DFT results

compound & space group & case & theory & remark & result \\
\hline
Hf2Ge & I4/mcm & - & AM05 & - & density of states within about 0.2 eV of the Fermi level 0.386 states/eV per atom \\
ordered Ba0.5Ca1.5Zn & P4mm, no. 99 & in the unit cell of BaSr3Zn2 & PBEsol+SOC & doubtful & density of states within about 0.2 eV of the Fermi level 0.960 states/eV per atom \\
MoZn4 & Im-3m & - & WC & - & density of states within about 0.2 eV of the Fermi level 0.687 states/eV per atom; spin polarisation near the Fermi level -29.18 %; largest spin moment on one atom 1.145 μB \\
W7Ge & Pm-3, no. 200 & - & OFR2 & - & density of states within about 0.2 eV of the Fermi level 0.492 states/eV per atom \\